Simulation summary

formula  space group  functional  result
CaCoF6Zn  P-31c  r2SCAN+U shifted to the HSE06 gap  real part of the refractive index at 589 nm with the electric field perpendicular to c 1.50; n_c(589 nm) 1.48
A-site-ordered perovskite Cu3Mn4O12Y  Im-3  r2SCAN+U  DOS at the Fermi level 0.14 per eV per atom
Cu4SeTe5  Pmmn  hybrid DFT (HSE06)  calculated energy band gap 0.00 eV
Rb2Hg2SnI4  I4/mmm  r2SCAN+rVV10  small-sphere absorption in water over the 400–700 nm range 13 μm²/μm³; small-sphere absorption in water over the 700–1350 nm range 7.8 μm²/μm³
Al3FeGe2Zr3  P-62m  DFT (r2SCAN)  average volume per atom 17.0 Å3/atom
Sc2Pd2Ga3  C2/m  DFT (r2SCAN)  Bader volume averaged over Sc sites 11.8 Å^3; Bader volume averaged over Pd sites 22.2 Å^3; Bader volume averaged over Ga sites 17.3 Å^3
Sc2VGaN  P4/mmm  DFT (r2SCAN)  ħω_p 2.51 eV; √⟨v_F²⟩ 2.81 ×10⁵ m/s; ρλ 23.5 ×10⁻¹⁶ Ω m²; minimum plasma frequency 2.38 eV; max. plasma freq. 2.56 eV; product of bulk resistivity and mean free path (ρ_0λ) along the optimal axis 23.4 ×10⁻¹⁶ Ω m²
Ca2Au3GaGe4  P-4m2  DFT (r2SCAN)  small-sphere absorption in water over the 400–700 nm range 16 μm²/μm³; small-sphere absorption in water over the 700–1350 nm range 6.1 μm²/μm³
SrAu2ZnGa2  P-3m1  DFT (r2SCAN)  enthalpy of formation -0.49 eV/atom
CsSbBrF3  P-1  r2SCAN + SOC  valence-band spin-splitting energy 0.00 meV; valence-band linear Rashba/Dresselhaus spin-splitting coefficient 0.00 eV Å; SOC-induced conduction-band spin splitting 0.00 meV; CB spin-splitting coefficient α 0.00 eV Å
AgCaGa2  Pnma  DFT (r2SCAN)  interband ε_2 at 3 eV 17; interband ε_2 at 5 eV 4.5
C2H6ClCuN7  P21/c  hybrid DFT (HSE06)  calculated minimum direct energy gap 2.74 eV